DFT results

Crystal, Space group, System, Theory, Remark, Defect formation enthalpy with the Fermi energy at midgap [eV]
CoSbS3, "Pnma, no. 62", "Sb-on-Co antisite, under the most favorable growth conditions for the defect", r2SCAN with HSE06 band edges, further charges may be stable, 0.66